Sr4ZnGa3 (Pmm2) by DFT-r2SCAN -> atomic volume 31 Å^3/atom
tetragonal Sc3NbRu4 (I4/mmm) by DFT-r2SCAN -> real part of the dielectric function at 633 nm 5.1, imaginary part of the dielectric constant at a wavelength of 633 nm 24
hexagonal NiCu (P63/mmc) by DFT-r2SCAN -> mean net atomic charge of Ni from Bader analysis -0.05 e, mean net atomic charge of Cu from Bader analysis 0.05 e
monoclinic Ta2NbZn (P21/m) by DFT-r2SCAN -> L* (CIELAB colour) 78, a* (CIELAB colour) 2, yellowness (b*) 3, C*ab 4
monoclinic CrV2O5 (Cc) by r2SCAN+U -> calculated electronic band gap 0.6 eV
tetragonal Mo2Pt9Zn (P4/mmm) by DFT-r2SCAN -> partial DOS of Mo 4d states at EF per eV and Mo atom 1.53, partial DOS of Pt 5d states at EF per eV and Pt atom 0.58, partial DOS of Zn 3d states at EF per eV and Zn atom 0.005
triclinic NaPuH2Br8 (P-1) by r2SCAN+rVV10 -> magnitude of the Pu spin magnetic moment with spin-orbit coupling 3.23 μ_B
rhombohedral Na3NiRh3S8 (R-3m) by DFT-r2SCAN -> avg. Bader vol. (Na) 9.3 Å³, avg. Bader vol. (Ni) 9.4 Å³, avg. Bader vol. (Rh) 14.2 Å³, avg. Bader vol. (S) 24.5 Å³
trigonal KLaMo2O8 (P-3m1) by DFT-r2SCAN -> hole effective mass mh* in the (001) plane 3.9 m_0, effective hole mass along the crystallographic c axis 9.3 m_0
triclinic LiTiV2O6 (P1) by r2SCAN+U -> effective mass of electrons at an angle of 14° to [111] 3.7 m_0, electron effective mass m* along a direction tilted 12° from the reciprocal axis b* 4.5 m_0, effective mass of electrons at an angle of 15° to [10−1] 9.6 m_0
monoclinic lutetium chloride (LuCl3) (C2/m) by r2SCAN+rVV10 -> avg. Bader vol. (Lu) 13.2 Å³, avg. Bader vol. (Cl) 32.7 Å³
hexagonal Ti4AuInN2 (P-6m2) by DFT-r2SCAN -> imaginary part of the interband dielectric function at 0.5 eV 42, imaginary part of the interband dielectric function at 0.75 eV 56, imaginary part of the interband dielectric function at 1 eV 37, imaginary part of the interband dielectric function at 1.25 eV 30, imaginary part of the interband dielectric function at 1.5 eV 32, imaginary part of the interband dielectric function at 2 eV 20